First-principles data

Task: estimate the ωB97X-D3(BJ) result for the transition state of the gas-phase reaction Hf(CH3O)3Cp + SiH(OSiH3)3 → HfH(CH3O)3 + Si(OSiH3)3(cyclo[CHCHCHCHCH]) (singlet path; second reactant: a molecular model of a hydride; surface modeled: silica) (remark: another of the model's groups binds in the highest saddle, which may lie too low).
Answer: C-Si Mayer bond order (additional bond between the two reactants) 0.25 and total Hirshfeld charge on the first reactant's atoms 0.04 e